{"compound": "IrNiSi4 (iridium nickel silicide)", "space_group": "No. 166", "system": "(11-20)-oriented surface, 3.9 Å thin film", "method": "rev-vdW-DF2", "remark": "doubtful: it includes the strain energy of another functional's geometry", "surface energy per unit area [J m-2]": 1.52}
{"compound": "KLaS2 (potassium lanthanum sulfide)", "space_group": "No. 166", "system": "(11-20)-oriented surface, 4.2 Å thin film", "method": "r²SCAN", "surface energy per unit area [J m-2]": 0.60}
{"compound": "BaMgO2 (barium magnesium oxide)", "space_group": "No. 62", "system": "(001)-oriented surface, 18.0 Å thin film", "method": "HSE", "remark": "doubtful: it includes the strain energy of another functional's geometry", "surface energy per unit area [J m-2]": 0.86}
{"compound": "CdHg4SeTe4(010) slab", "space_group": "No. 44", "system": "9.1 Å thin film", "method": "HISS", "remark": "doubtful: it includes the strain energy of another functional's geometry", "surface energy per unit area [J m-2]": 0.18}
{"compound": "CrMo2CN2(11-20) slab", "space_group": "No. 187", "system": "8.5 Å thin film", "method": "PET-OMat-S (machine-learned potential)", "surface energy per unit area [J m-2]": 2.55}
{"compound": "Ba4SrAu5", "space_group": "P4/mmm", "system": "(110) surface, 5.5 Å film", "method": "r²SCAN", "surface energy per unit area [J m-2]": 0.47}
{"compound": "Ni4Si", "space_group": "I4/m", "system": "(110) surface, 3.8 Å film", "method": "PET-OMAD-S (machine-learned potential)", "surface energy per unit area [J m-2]": 2.69}
{"compound": "Mg4PdBi", "space_group": "C2/c", "system": "(001) surface, 7.9 Å film", "method": "r²SCAN", "surface energy per unit area [J m-2]": 0.83}
{"compound": "ScGa2N3 (scandium gallium nitride)", "space_group": "No. 36", "system": "(010)-oriented surface, 8.6 Å thin film", "method": "GGA-PBEsol", "surface energy per unit area [J m-2]": 1.64}
{"compound": "BaIn intermetallic", "space_group": "No. 63", "system": "(010)-oriented surface, 18.7 Å thin film", "method": "SG4", "remark": "doubtful: it includes the strain energy of another functional's geometry", "surface energy per unit area [J m-2]": 0.40}
{"compound": "HfZr3NbN5 (hafnium zirconium niobium nitride)", "space_group": "No. 107", "system": "(110)-oriented surface, 9.0 Å thin film", "method": "optPBE-vdW", "remark": "doubtful: it includes the strain energy of another functional's geometry", "surface energy per unit area [J m-2]": 1.53}
{"compound": "Hf2NbGa intermetallic", "space_group": "No. 123", "system": "(110)-oriented surface, 9.7 Å thin film", "method": "PET-MAD-S 1.6 (machine-learned potential)", "surface energy per unit area [J m-2]": 1.95}
{"compound": "In4PAs2Sb(100) slab", "space_group": "No. 121", "system": "9.2 Å thin film", "method": "DFT-LDA", "remark": "doubtful: it includes the strain energy of another functional's geometry", "surface energy per unit area [J m-2]": 1.01}
{"compound": "TiTaW", "space_group": "P3m1", "system": "(11-20) surface, 9.0 Å film", "method": "HSE12s", "remark": "doubtful: it includes the strain energy of another functional's geometry", "surface energy per unit area [J m-2]": 2.75}
{"compound": "Cs2ThCl6 (cesium thorium chloride)", "space_group": "No. 225", "system": "(111)-oriented surface, 18.5 Å thin film", "method": "r2SCAN+rVV10", "surface energy per unit area [J m-2]": 0.13}
{"compound": "ordered In0.5Al0.5Se(001) slab", "space_group": "No. 15", "system": "17.2 Å thin film", "method": "r²SCAN", "surface energy per unit area [J m-2]": 0.46}